Calculated properties

| crystal | system | theory | Wiberg index of the scissile Sc–N bond to the leaving group | IAO atomic charge at the Sc centre [e] | intrinsic atomic orbital (IAO) charge of the departing nitrogen [e] |
|---|---|---|---|---|---|
| transition structure of the aqueous acid hydrolysis (H3O⁺) of Sc-N in the ScCl2(H2O)-NHSc(OH)2(H2O) model cluster of ScN | 3 further explicit waters, etchant at 1 mol/L, hydrolysis; at this point: Sc-N breaks and 2 H transfers | ωB97M-V/SMD//B3LYP-D4 | 0.10 | 1.18 | -1.00 |